At the ωB97M-V//PBE0-D3(BJ) level, the gas-phase reaction Pt(CO)3(PH3) → Pt(CO)2(PH3) + CO (remark: not checked against measurements) shows a Gibbs energy change on reaction at 298 K and 1 bar of 8 kJ mol⁻¹, a Gibbs energy change on reaction at 500 K and 1 bar of -26 kJ mol⁻¹ and a Gibbs energy change on reaction at 700 K and 1 bar of -59 kJ mol⁻¹.